Calculated properties

With r²SCAN, we obtain for the (11-20) surface of ScInS2 (space group P63/mmc) (9.2 Å film) an ionization energy of 4.33 eV.
With rVV10, we obtain for a sheet of SnBiSbTe4 (space group P2/m) (2 layers) an ionization energy of 5.00 eV.
Calculations on the (010) surface of Y2BiSbO8 (space group Cmmm) (7.2 Å film) with r2SCAN+rVV10 yield an ionization energy of 7.54 eV.
With HSEsol, we obtain for rhombohedral AgBr3 (11-20) (space group No. 166) (12.5 Å thick film) an ionization energy of 6.91 eV.